According to r2SCAN+rVV10, O2 adsorbed on α-cristobalite SiO2(101) with 4.9 Cl per nm² (coverage 0.61 per nm², intact) has a shortest nonbonded distance from adsorbate O to surface Si of 3.34 Å and a largest change in O-O bond length on adsorption of 0.000 Å.